DFT results

Compound; Symmetry; Case; Theory; Band gap by G0W0 from HSE06 [eV]; Least direct gap within one spin by G0W0 from HSE06 [eV]; Splitting of the conduction edge between the spins by G0W0 from HSE06 [eV]; Splitting of the valence edge between the spins by G0W0 from HSE06 [eV]
CrSbO4; I41md, tetragonal; start: HSE06; G0W0 from HSE06; 3.32; 3.94; 0.00; 0.00
NiBr2Cl2; P-3m1, trigonal; start: HSE06; G0W0 from HSE06; 2.50; 2.74; 0.95; 0.00
CrNiKF6; F-43m, cubic; start: HSE06; G0W0 from HSE06; 7.53; 7.54; 0.87; 0.17
VFeO3; R-3, rhombohedral; start: HSE06; G0W0 from HSE06; 1.67; 1.85; 1.77; 2.06
inverse spinel Mn2NiO4; Imma, orthorhombic; start: HSE06; G0W0 from HSE06; 1.81; 2.07; 0.92; 0.38
NiMnC2O6; R-3, rhombohedral; start: HSE06; G0W0 from HSE06; 6.55; 6.55; 0.59; 0.73
FeO; P21/c, monoclinic; start: HSE06; G0W0 from HSE06; 2.16; 2.43; 0.09; 0.16
Co3F8; C2/m; start: HSE06; G0W0 from HSE06; 3.79; 5.13; 3.46; 1.31